Simulation summary

At the PBE level, SrNb3C6 (R3m) shows a unit cell dimension a of 11.45 Å, a c of 3.374 Å, a density of 5.699 g/cc, a mean NN distance of 1.727 Å and an average bond length from Nb to its 6 closest atoms of 2.257 Å.
At the PBE level, I substituting for Se (site 1 of 3) in Rb2GeSe3 (C2/m) (5.56% I) (remark: doubtful) shows a total magnetization of the cell of 1 Bohr magnetons.
According to PBE, Co₂PdNi₄ (C2/m) has a magnetic moment of 0.90 Bohr magnetons per atom.
At the LDA level, a (111)-oriented B32 LiZn surface (7.0 Å thin film) (remark: doubtful: it includes the strain energy of another functional's geometry) shows a surface energy of 0.99 J/m².
At the r2SCAN+rVV10 level, a freestanding sheet of α-arsenic(III) selenide (1L) (remark: doubtful: it includes the strain energy of another functional's geometry) shows a formation energy from the elements of -0.03 eV per atom.
At the PBEsol level, a (100)-oriented ordered In₀.₅Al₀.₅P surface (P4̄m2) (6.0 Å thin film) shows an E_vac − E_VBM of 5.34 eV.
According to HSEsol, Ba₂SnTiO₆ (P4/mmm) (remark: doubtful: the step to a band edge, which was taken from another method's bands, may not hold here) has a calculated bandgap energy of 3.93 eV.
According to WC, Ta₂NbB₂ (P4/mbm) (remark: doubtful: it includes the strain energy of another functional's geometry) has a ΔE_mix vs. P4/mbm Nb₃B₂ and P4/mbm Ta₃B₂ of 3.333 meV/atom.
According to PBEsol+D3(BJ), GaAlAsSb (Pm) (remark: doubtful: it includes the strain energy of another functional's geometry) has a formation energy from the elements of -0.15 eV per atom.
At the LDA level, a sheet of monoclinic GaTe (C2/m) (1 layer) shows an electron affinity χ of 3.66 eV.
According to LDA, the (100) surface of MgZnF4 (P-421m) (4.7 Å film) has an E_vac − E_VBM of 9.31 eV.
According to r2SCAN, a neutral O vacancy in KTaO3 (Pm-3m) (40-atom cell) has a mean outward NN displacement Δr around the defect of 0.066 Å and a displacement d_max of the most displaced host atom of 0.066 Å.